Calculated properties

[HSE] diamond-cubic Ge, point defect Co_Ge, at the measured lattice, charge -1, spin 1, about C3v symmetry, nucleus: Ge with 4 Ge at 2.44 to 2.46 Å, 3.99 Å from the atom with the most spin, mean of 3 alike (remark: sensitive to the k-mesh; the isotropic part lacks core polarization): smallest-magnitude principal value of the ⁷³Ge hyperfine tensor = -1.21 MHz, principal HFCC A(⁷³Ge), intermediate in magnitude = -2.82 MHz, principal component of A(⁷³Ge) with the largest absolute value = -2.83 MHz
[HSE] tetragonal GeO2, N_O–N_O pair, charge -1, spin 1/2, about C1 symmetry, nucleus: Ge with 2 N at 1.83 to 1.91 Å and 4 O at 1.89 to 2.00 Å, 1.91 Å from the atom with the most spin (remark: the isotropic part lacks core polarization): smallest-magnitude principal value of the ⁷³Ge hyperfine tensor = 15.9 MHz, principal HFCC A(⁷³Ge), intermediate in magnitude = 16.6 MHz, principal component of A(⁷³Ge) with the largest absolute value = 17.6 MHz